{"formula": "α-cristobalite SiO2(101) with 4.9 single silanols per nm²", "case": "reaction O-AlMe2* + H2O2 → O-AlMe(OMe)* + H2O (oxidant's insertion; following O-H* + AlMe3 → O-AlMe2* + CH4; the grafted Al is bonded to one O and one OH of the surface), 1.63 nm² cell", "xc": "r²SCAN+rVV10", "top of the slab's occupied states referenced to vacuum before the step [eV]": -6.67, "vacuum-referenced LUMO level of the slab prior to the reaction [eV]": -1.56, "highest occupied orbital energy E_HOMO of the reacted slab (vacuum level at zero, any gaseous product desorbed) [eV]": -6.85, "vacuum-aligned lowest empty level of the slab after reaction and purge of any gaseous product [eV]": -1.55}
{"formula": "(0001) surface of β-Si3N4 covered with NH2 (6.0 nm⁻²) and NH (6.0 nm⁻²)", "case": "reaction N-GaEt2* + NH3 + NH3 → N-GaEt(NH2)* + C2H6 + NH3 (co-reactant's ligand exchange; following N-H* + GaEt3 → N-GaEt2* + C2H6; the grafted Ga is bonded to one N and one NH2 of the surface), cell area 1.50 nm²", "xc": "r²SCAN+rVV10", "top of the slab's occupied states referenced to vacuum before the step [eV]": -4.59, "vacuum-referenced LUMO level of the slab prior to the reaction [eV]": -0.75, "transition-state shift in the cell's outward dipole with respect to the surface before the reaction step [e Å]": 0.43}